First-principles data

bare Cu(111) surface, reaction CH3O3S* → CH3O2S* + O* at a full inhibitor layer of methanesulfonic acid (bound by MeSO3H → CH3SO3* + ½ H2; 5.4 per nm²), 1.48 nm² cell; r2SCAN+rVV10 (remark: this method missed its lab check on layers' densities and losses; other bonds change too); largest barrier from a minimum on the path itself 1.83 eV